Calculated properties

## hexagonal ScS (#187)
r2SCAN meta-GGA results
electronic density of states near the Fermi level (within about 0.2 eV): 1.351 states/eV per atom
mean carrier speed at the Fermi energy: 2.214 10⁵ m/s
Drude ħω_p (rms average over x, y and z): 3.832 eV
ωp (basal plane): 3.986 eV
unscreened plasma frequency along c: 3.502 eV
ρ × λ (directional average): 9.494 10⁻¹⁶ Ω m²